{"formula": "cubic ferrosoferric oxide (110)", "case": "top layer half a layer of FeO₂, then Fe₂O₂", "expt.": "Fe3O4 (magnetite, Fd-3m): work function 5.2 eV (approximate value)", "xc": "r²SCAN", "E_vac − E_F [eV]": 5.0}
{"formula": "magnesium manganese ruthenium arsenide MgMn₃Ru₃As₄", "sg": "#187", "case": "(101̄1) slab, top layer Mg, then Mn", "xc": "r²SCAN", "E_vac − E_F [eV]": 3.7}
{"formula": "Sc4ZrO", "sg": "C2/c", "case": "(100) surface, ending in Sc over O", "xc": "r²SCAN", "E_vac − E_F [eV]": 2.9}
{"formula": "bismuth telluride Bi₈Te₃", "sg": "#166", "case": "(011̄2) slab, top layer Te, then Bi", "xc": "r²SCAN+rVV10", "E_vac − E_F [eV]": 4.2}
{"formula": "lanthanum palladium arsenide La₂PdAs₂", "sg": "#194", "case": "(0001) slab, top layer half a layer of La, then As", "xc": "r²SCAN+rVV10", "E_vac − E_F [eV]": 1.6}
{"formula": "Yb-Zn-In compound YbZnIn", "sg": "#194", "case": "(112̄4) slab, top layer YbZnIn, then YbZnIn", "xc": "r²SCAN", "E_vac − E_F [eV]": 3.5}
{"formula": "lanthanum magnesium palladium germanide LaMgPdGe₂", "sg": "#119", "case": "(101) slab, top layer Mg, then Ge", "xc": "r²SCAN", "E_vac − E_F [eV]": 3.5}
{"formula": "yttrium platinum silicide Y₃Pt₂Si₂", "sg": "#63", "case": "(021) slab, top layer half a layer of Pt, then Y", "xc": "r²SCAN", "E_vac − E_F [eV]": 3.0}
{"formula": "Ti-Ni-Ir compound Ti₂NiIr", "sg": "#225", "case": "(110) slab, top layer Ti₂NiIr, then Ti₂NiIr", "xc": "r²SCAN", "E_vac − E_F [eV]": 4.1}
{"formula": "ruthenium antimonide RuSb", "sg": "#62", "case": "(101) slab, top layer Sb, then Ru₂Sb", "xc": "r²SCAN", "E_vac − E_F [eV]": 4.7}
{"formula": "Ba-Ag-Ga-Sn compound BaAg₂GaSn", "sg": "#44", "case": "(011) slab, top layer Ag, then Ag and Ga", "xc": "r²SCAN", "E_vac − E_F [eV]": 3.9}
{"formula": "SmCo2In", "sg": "Pmma", "case": "(100) surface, ending in Co over SmCoIn", "xc": "r²SCAN", "E_vac − E_F [eV]": 4.0}
{"formula": "Zr-Ti-Ag compound Zr₂TiAg", "sg": "#123", "case": "(101) slab, top layer Ti, then Zr", "xc": "r²SCAN", "E_vac − E_F [eV]": 3.6}
{"formula": "Y-Co compound Y₃Co", "sg": "#62", "case": "(100) slab, top layer 2 Y, then Co", "xc": "r²SCAN", "E_vac − E_F [eV]": 2.9}
{"formula": "Ba2Ir3O9", "sg": "I23", "case": "(111) surface, ending in 3 O (out of BaO3) over 3 O", "xc": "r²SCAN", "E_vac − E_F [eV]": 5.4}
{"formula": "La-Pt-Au compound La₄PtAu₃", "sg": "#25", "case": "(011) slab, top layer half a layer of Au, then La", "xc": "r²SCAN", "E_vac − E_F [eV]": 2.8}